{"compound": "monoclinic HfO2", "space_group": "P21/c", "system": "C on O's site next to Sn on Hf's site, charge +1, spin 1/2, on the O site with 3 Hf at a mean 2.08 Å, about C1 symmetry, nucleus: C with 1 O at 1.41 Å, 1 Sn at 2.14 Å and 2 Hf at 2.31 to 2.33 Å, part of the defect and with the most spin", "method": "r2SCAN on HSE06 geometries", "remark": "this charge is never the stable one", "net unpaired spin inside the atomic Voronoi polyhedron [electrons]": 0.683}
{"compound": "Zn in place of one Si atom 5.1 Å below the Si/Ti-terminated Ti5Si3(0001) surface", "method": "BEEF-vdW on rescaled rev-vdW-DF2 geometries", "remark": "the same calculation in rev-vdW-DF2 missed its lab check on pure metals", "E_sub (Zn replacing Si, solid Zn and Si as references) [eV]": 1.87}
{"compound": "pristine β-Ga2O3(010)", "system": "Si atom (in Cl2HSi; bonded to H and 2 Cl, and to O of the surface) of reacted SiHCl3 (split into Cl2HSi (on Ga and O) and Cl (on Ga)), adsorbate coverage of 0.73 per nm²", "method": "PBEsol ΔSCF on r2SCAN+rVV10 geometries", "remark": "its lab check passed, but had no case like this; the surface is metastable, as it has a lower form; other products may be lower", "Si 2p3/2 BE (vs. E_vac of the adsorbate-free surface, one-point calibration to experiment) [eV]": 108.90}
{"compound": "MeOH adsorbed on amorphous Ta2O5 with 4.7 OH per nm²", "system": "not dissociated, surface concentration 0.79E14 cm-2", "method": "r2SCAN+rVV10", "remark": "one small patch, and a learned potential made the glass; the surface is metastable, as it has a lower form", "min. d(O–Ta), adsorbate O to surface Ta [angstrom]": 2.32, "maximum change in C–O bond length upon adsorption [angstrom]": 0.026, "maximum change in C–H bond length upon adsorption [angstrom]": -0.009, "maximum change in O–H bond length upon adsorption [angstrom]": 0.005}
{"compound": "silanol-terminated SiO2(101) in the α-cristobalite structure, αOH = 4.9 OH/nm² (single silanols only)", "system": "reaction O-Co(C5H5)* + iPrOH → O-Co(OiPr)* + CpH (co-reactant's ligand exchange; following O-H* + CoCp2 → O-Co(C5H5)* + CpH; the grafted Co is bonded to one O and one OH of the surface), 1.63 nm² slab cell", "method": "rev-vdW-DF2//r2SCAN+rVV10", "remark": "not checked against measurements; a second program differs on some of this step's energies; the reference surface isn't in its lowest form; the reference surface relaxed to a lower form", "reaction energy ΔE, separated reactants → separated products [eV]": 0.45, "reaction energy from separated reactants to adsorbed products, before desorption [eV]": -0.38, "energy needed to release the adsorbed product into the gas phase [eV]": 0.82}
{"compound": "hydrogen interstitial in the subsurface region of NiAl(100) (Al-terminated)", "system": "1.5 H/nm², most stable site at depth ≤ 2.15 Å", "method": "RPBE on rescaled rev-vdW-DF2 geometries", "remark": "the same calculation in rev-vdW-DF2 missed its lab check on pure metals; the clean slab may be magnetic", "absorption energy of H relative to ½ H2(g) (negative = exothermic) [eV]": 0.89}
{"compound": "rhombohedral Bi2Te3", "space_group": "R-3m", "system": "interstitial Zn", "method": "r2SCAN+rVV10 with HSE06 band edges + a hydrogenic model with r2SCAN's band mass", "remark": "a lower state may be missing; spin-orbit coupling matters here, and is left out; this method missed its lab check", "(2+/1+) CTL above the VBM [eV]": 0.84, "(2+/1+) CTL below the CBM [eV]": 0.00, "(1+/0) CTL above the VBM [eV]": 0.84, "(1+/0) CTL below the CBM [eV]": 0.00}
{"compound": "RhSi (rhodium silicide)", "space_group": "#62", "system": "Zn_i diffusion, lattice parameters b < a < c", "method": "RPBE on r2SCAN geometries", "remark": "not checked against measurements", "migration energy along [010] [eV]": 0.24, "migration barrier within the (100) plane [eV]": 0.60, "Em (3D) [eV]": 1.30, "formation energy of the highest transition state for Zn migration, referenced to bulk Zn [eV]": 2.75}